AsO2 in Pnma / r2SCAN+rVV10 shifted to the HSE06 gap / direct absorption edge (α = 1 μm⁻¹) 5.77 eV / theoretical excess of the optical onset over the energy gap 0.23 eV / direct absorption edge (α = 10 μm⁻¹) 5.95 eV / direct-transition absorption coefficient α(589 nm) 0.00 per μm / photovoltaic efficiency limit of a 0.5 μm film from direct optical transitions 0.0 %
trigonal PbCd<sub>2</sub>Cl<sub>6</sub> in P-31m, No. 162 / HSE06 / theoretical smallest direct gap 4.55 eV / bandgap calculated with spin–orbit coupling (SOC) 3.87 eV / theoretical minimum direct band gap with spin-orbit coupling 3.89 eV
orthorhombic Ba<sub>2</sub>Zn<sub>3</sub>Ge in Fmmm, No. 69 / r2SCAN / absorption cross section per particle volume (C<sub>abs</sub>/V) for a small sphere immersed in water, 400 to 700 nm 24 μm²/μm³ / absorption cross section per particle volume (C<sub>abs</sub>/V) for a small sphere immersed in water, 700 to 1350 nm 7.3 μm²/μm³
tetragonal Sr<sub>3</sub>Fe<sub>2</sub>RhO<sub>9</sub> in P4/mmm, No. 123 / r2SCAN+U / imaginary part of the interband dielectric function at 3 eV 7.1 / imaginary part of the interband dielectric function at 5 eV 2.3
orthorhombic Tl(H<sub>2</sub>)(SH) in Pmc2<sub>1</sub>, No. 26 / r2SCAN+rVV10 / 6s orbital population per Tl atom (occupied states) 1.9 / occupied Tl 6s band centre relative to the VBM -4.10 eV / 6p orbital population per Tl atom (occupied states) 0.9 / 1s orbital population per H atom (occupied states) 0.8 / occupied H 1s band centre relative to the VBM -6.14 eV / 3p orbital population per S atom (occupied states) 4.6
Sc3Ru in Immm / r2SCAN / Sc 3d contribution to N(E<sub>F</sub>) in states per eV per Sc atom 0.86 / Ru 4d contribution to N(E<sub>F</sub>) in states per eV per Ru atom 0.18
tetragonal Y<sub>2</sub>Ni<sub>3</sub>IrAs<sub>4</sub> in P-4m2, No. 115 / r2SCAN / average QTAIM charge of Y 1.77 e / average QTAIM charge of Ni -0.18 e / average QTAIM charge of Ir -0.90 e / average QTAIM charge of As -0.53 e
Hf3Nb2B6 in Cmmm / r2SCAN / absorption cross section per particle volume (C<sub>abs</sub>/V) for a small sphere immersed in water, 400 to 700 nm 13 μm²/μm³ / absorption cross section per particle volume (C<sub>abs</sub>/V) for a small sphere immersed in water, 700 to 1350 nm 6.0 μm²/μm³
tetragonal BaYbIr<sub>2</sub>N<sub>2</sub> in P-4m2, No. 115 / r2SCAN / shortest Ir–N bond length 1.88 Å / shortest Yb–N bond length 2.48 Å / shortest Ba–N bond length 2.94 Å
Zr2MoCo in P4/mmm / r2SCAN / max. atomic-sphere spin moment m<sub>s</sub> 1.39 Bohr magnetons
orthorhombic Zr<sub>3</sub>TiIn<sub>2</sub> in Cmmm, No. 65 / r2SCAN / 5p orbital population per In atom (occupied states) 2.4 / occupied In 5p band centre relative to E<sub>F</sub> -2.50 eV
tetragonal V<sub>2</sub>MnNiIr<sub>2</sub>Al<sub>2</sub> in P-4m2, No. 115 / r2SCAN / DOS at the Fermi level 0.64 per eV per atom
tetragonal ScNi<sub>5</sub>Al<sub>4</sub> in P4/mmm, No. 123 / r2SCAN / hyperbolic window width 0.00 eV / mean imaginary part of the interband dielectric function from 800 to 2500 nm 23
monoclinic Sr<sub>2</sub>Ca<sub>2</sub>Ni<sub>3</sub>C<sub>5</sub> in C2/m, No. 12 / r2SCAN / mean imaginary part of the interband dielectric function from 800 to 2500 nm 12
B2 YRh in Pm-3m / r2SCAN / imaginary part of the interband dielectric function at 0.5 eV 79 / imaginary part of the interband dielectric function at 0.75 eV 42 / imaginary part of the interband dielectric function at 1 eV 33 / imaginary part of the interband dielectric function at 1.25 eV 19 / imaginary part of the interband dielectric function at 1.5 eV 14 / imaginary part of the interband dielectric function at 2 eV 8.3
orthorhombic Na<sub>2</sub>CaMgBi<sub>2</sub> in Pmc2<sub>1</sub>, No. 26 / r2SCAN+rVV10 / ⟨V<sub>Bader</sub>⟩(Na) 11.2 Å3 / ⟨V<sub>Bader</sub>⟩(Ca) 16.2 Å3 / ⟨V<sub>Bader</sub>⟩(Mg) 8.7 Å3 / ⟨V<sub>Bader</sub>⟩(Bi) 63.5 Å3
BaAg2BiSb in P4/nmm / r2SCAN+rVV10 / stiffness matrix element C<sub>11</sub> 79.3 GPa / stiffness matrix element C<sub>12</sub> 43.2 GPa / stiffness matrix element C<sub>13</sub> 44.0 GPa / stiffness matrix element C<sub>33</sub> 82.9 GPa / stiffness matrix element C<sub>44</sub> 24.8 GPa / stiffness matrix element C<sub>66</sub> 24.7 GPa
orthorhombic Re<sub>2</sub>O<sub>5</sub>(SO<sub>4</sub>)<sub>2</sub> in Pba2, No. 32 / r2SCAN+rVV10 / theoretical smallest direct gap 2.87 eV / bandgap calculated with spin–orbit coupling (SOC) 2.71 eV
Ca7NbSi4O17F in Pc / r2SCAN + SOC / VB spin splitting 0.00 meV / spin-splitting energy ΔE (CB) 4 meV
Nb5Mo4Ir in P4/mmm / r2SCAN / volume 16.6 Å³ per atom
YNi3Sn2 in P-62m / r2SCAN / imaginary part of the interband dielectric function at 3 eV 9.7 / imaginary part of the interband dielectric function at 5 eV 9.4
monoclinic Sr<sub>6</sub>S<sub>5</sub> in C2/m, No. 12 / r2SCAN + SOC / VB spin splitting 0.00 meV / valence-band spin-splitting coefficient α 0.00 eV Å / spin-splitting energy ΔE (CB) 0.00 meV / linear spin-splitting coefficient of the conduction band 0.00 eV Å
YPd4Al3 in R-3m / r2SCAN / unscreened Drude ħω_p 5.40 eV / smallest principal Drude plasma energy ħω_p 4.60 eV / lowest bulk plasmon energy 14.82 eV / localized surface plasmon resonance quality factor −ε<sub>1</sub>/ε<sub>2</sub> at 633 nm 1.4 / solar-weighted absorptance of an optically thick sample 29 % / fraction of daylight transmitted by a 10-nm-thick film 44 %
cubic Sc<sub>4</sub>AuAl<sub>12</sub> in Im-3m, No. 229 / r2SCAN / average QTAIM charge of Sc 1.36 e / average QTAIM charge of Au -3.36 e / average QTAIM charge of Al -0.17 e
RbTl2NpBr6 in P21/c / r2SCAN+U / volume 38.9 Å³ per atom
Ba2ZrIrO6 in Fm-3m / r2SCAN / ⟨V<sub>Bader</sub>⟩(Ba) 21.3 Å3 / ⟨V<sub>Bader</sub>⟩(Zr) 9.9 Å3 / ⟨V<sub>Bader</sub>⟩(Ir) 11.8 Å3 / ⟨V<sub>Bader</sub>⟩(O) 12.3 Å3
K5(CN2)3 in Im-3m / r2SCAN / unscreened Drude ħω_p 0.90 eV / lowest bulk plasmon energy 0.77 eV / width of the transparency window above the plasmon 4.83 eV / solar-weighted absorptance of an optically thick sample 90 % / fraction of daylight transmitted by a 10-nm-thick film 99 % / mean imaginary part of the interband dielectric function from 800 to 2500 nm 0.01
rhombohedral Ca<sub>2</sub>P<sub>2</sub>Se<sub>6</sub> in R-3, No. 148 / r2SCAN / r2SCAN gap without SOC 2.67 eV
orthorhombic BaFeSi<sub>4</sub>O<sub>10</sub> in P2<sub>1</sub>2<sub>1</sub>2, No. 18 / r2SCAN+U / Curie temperature 0.57 K / mean-field critical temperature 1.0 K / T<sub>CW</sub> 1.0 K / spin wave (SW) bandwidth W<sub>SW</sub> 0.31 meV / spin-wave stiffness 0.45 meV Å² / micromagnetic exchange constant 0.00 pJ/m
rhombohedral RbIn<sub>2</sub>NpBr<sub>6</sub> in R3, No. 146 / r2SCAN+U / average QTAIM charge of Rb 0.86 e / average QTAIM charge of In 0.75 e / average QTAIM charge of Np 1.99 e / average QTAIM charge of Br -0.73 e
monoclinic Pd<sub>7</sub>In<sub>5</sub> in C2/m, No. 12 / r2SCAN / average QTAIM charge of Pd -0.49 e / average QTAIM charge of In 0.68 e
orthorhombic ScHfNi<sub>10</sub> in Pmmm, No. 47 / r2SCAN / Sc 3d contribution to N(E<sub>F</sub>) in states per eV per Sc atom 0.31 / Hf 5d contribution to N(E<sub>F</sub>) in states per eV per Hf atom 0.45 / Ni 3d contribution to N(E<sub>F</sub>) in states per eV per Ni atom 0.66